First-principles data

Compound; Space group; Case; Functional; Remark; Formation enthalpy [eV]
Y2ZnSb4; P-4m2; neutral Zn-on-Sb antisite (site 2 of 3), 28-atom cell, from the pure elements; DFT (r2SCAN); doubtful; 0.56
VW2B2; P4/mbm; neutral tungsten vacancy (Vac_{W}), 30 atoms per supercell, pure elements as reference; hybrid DFT (HSE06); doubtful: it includes the strain energy of another functional's geometry; 3.42
Co2AlGe; P4/mmm; neutral germanium vacancy (V_{Ge}), 32 atoms per supercell, pure elements as reference; DFT-PBEsol; -; 1.51
Pb8S3SeTe4; R-3m; neutral Se-on-Pb antisite (next to 3 S and 3 Te), 32-atom cell, from the pure elements; DFT (r2SCAN); -; 2.19
Ba2ZnWO6; Fm-3m; neutral oxygen vacancy (V_{O}), 30 atoms per supercell, pure elements as reference; DFT-PBEsol; -; 5.45
NiCu5; Amm2; neutral copper vacancy (V_{Cu}) (site 3 of 5), 36-site supercell, μ_Ni at the Ni-rich limit; SevenNet-l3i5 (machine-learned potential); -; 0.95
ZnGa2SnN4; I-4; neutral oxygen interstitial (O_{i}), 40 atoms per supercell, pure elements as reference; hybrid DFT (HSE06); doubtful: it includes the strain energy of another functional's geometry; 1.55
Ni4Cu3Al; Pmm2; neutral Ni-on-Cu antisite (site 2 of 3), 32-atom cell, from the pure elements; MACE-MPA-0 (machine-learned potential); -; -0.29
Ru5CoAl6; P4/mmm; neutral ruthenium vacancy (V_{Ru}) (site 1 of 3), 24 atoms per supercell, pure elements as reference; DFT (r2SCAN); -; 1.47
Ti4GaC2S; P-6m2; neutral S vacancy, 32-atom cell, from the pure elements; hybrid DFT (HSE06); doubtful: it includes the strain energy of another functional's geometry; 3.74
RbLiSnF6; P312; neutral hydrogen interstitial (H_{i}), 27 atoms per supercell, pure elements as reference; DFT (LDA); doubtful: it includes the strain energy of another functional's geometry; 1.16
Ba2Ag2Se3; P-1; neutral silver vacancy (V_{Ag}) (site 2 of 2), 28 atoms per supercell, pure elements as reference; PET-OMat-S (machine-learned potential); -; 0.38